Computed values

RPA@PBEsol predicts that RuCo3 in P-6m2 (remark: doubtful: it includes the strain energy of another functional's geometry) has a ΔEf of 0.1 eV per atom.